DFT results

| crystal | symmetry | method | formation energy [eV/atom] |
|---|---|---|---|
| ordered Cd$_{0.25}$Mg$_{0.75}$S | Amm2 | PW91 | -1.3 |
| PtSi$_{2}$C$_{2}$Sn | P3m1 | rev-vdW-DF2 | -0.1 |